Simulation summary

1. hydroxyl-covered monoclinic HfO2(-111) with OH densities of 2.3 nm⁻² (terminal) and 2.3 nm⁻² (bridging), Hf atom (in C12H15HfO; bonded to O and 10 C, and to O of the surface) of the adsorbed product of the step O-Hf(MeCp)2(OMe)* + H2O → O-Hf(MeCp)2(OH)* + MeOH (earlier: Hf(MeCp)2Me(OMe) binds at O-H and loses Me as CH4), surface coverage 0.76 nm⁻²: r2SCAN ΔSCF on r2SCAN+rVV10 geometries (remark: its lab check passed, but had no case like this; its calibration, in a metal, may not carry over; the product may have lower forms; less sure for a transition metal in a compound) EB(Hf 4f7/2) (adsorbate-free surface E_vac = 0, calibrated to one experimental line) 21.30 eV